formula & space group & case & theory & electron affinity χ [eV] \\
\hline
Cd3MgZn2O6 & P31m & (10-10) surface, 10.1 Å film & HSE06@PBE & 4.7 \\
scandia (0001) surface & R$\bar{3}$c, no. 167 & 9.4 Å thick & PBE & 3.9 \\